anisotropic Eliashberg theory in PBEsol run on barium rhodium germanide (Ba₂RhGe) in Amm2 finished: T_c (aniso. Eliashberg) = 2.3 K
a learned potential, on a structure that the potential relaxed and DFT didn't run on NaPd2In in I4/mmm finished: mean atomic volume of the structure optimised with a machine-learned potential and not with DFT = 16.69 A^3/atom, formation energy from a machine-learning potential on its own relaxed structure without DFT relaxation = -0.398 eV per atom, MLIP energy above competing phases (MLIP-relaxed structure, no DFT relaxation) = 66 meV per atom
r2SCAN+rVV10 run on Rb2ZrAs2 in P-3m1 finished: magnetization M = 0.00 Bohr magnetons per atom
DFT-r2SCAN run on gold tin antimonide (Au₄SnSb₃) in Imm2 finished: V/N = 23.6 A^3/atom
DFT-PBE run on yttrium aluminum boride (YAl₄B) in P6/mmm finished: heat of formation = -0.15 eV per atom
DFT-r2SCAN run on Mg₆IrGe₂H₆ in I4/mmm finished: magnetization M = 0.00 Bohr magnetons per atom
r2SCAN+rVV10, from the Fermi surface run on La₅B₂O₂N₄ in C2/m finished: average Drude plasma frequency = 2.72 eV
DFT-r2SCAN run on lithium indium fluoride (LiIn₄F₅) in I4/m finished: V/N = 16.7 A^3/atom
r2SCAN+rVV10 run on K2PdH4F8 in P-1 finished: V/N = 13.3 A^3/atom
DFT-r2SCAN run on sodium copper telluride (NaCuTe) in Pnma finished: crystal density = 5.43 g/cm3, cohesive energy (E_coh) = 2.98 eV per atom
r2SCAN+D4 run on Nb₂CSe₂ in P-3m1 finished: heat of formation = -0.93 eV per atom
r2SCAN with spin-orbit coupling run on Sr-Ca-Mg-Sn compound Sr₂CaMgSn₂ in P-4m2, temperature: 600, doping: 20 finished: transport effective mass of electrons for n = 10²⁰ cm⁻³ at 600 K = 0.70 m_0, maximum n-type power factor at 600 K (τ = 10 fs) = 32.7 μW/(cm K²), peak thermoelectric power factor (PF) for electrons along the most favorable axis at 600 K with a constant relaxation time of 10 fs = 34.5 μW/(cm K²), hole conductivity effective mass m*_c (p = 10²⁰ cm⁻³, T = 600 K) = 0.74 m_0, p-type power factor maximised over carrier concentration at 600 K for a 10 fs scattering time = 14.7 μW/(cm K²), doping-optimized p-type power factor along the most favorable axis at 600 K for a 10 fs scattering time = 21.8 μW/(cm K²)